CrIr$_8$ [I4/mmm] by DFT-r2SCAN => number of 3d electrons per chromium atom in filled states 5.0, centroid of the occupied Cr 3d PDOS (E$_F$ = 0) -2.42 eV, number of 5d electrons per iridium atom in filled states 7.8, centroid of the occupied Ir 5d PDOS (E$_F$ = 0) -3.83 eV
Rb2WF7 [Pmn21] by r2SCAN+U => hole effective mass along [100] 18 m_0, c-axis hole effective mass 18 m_0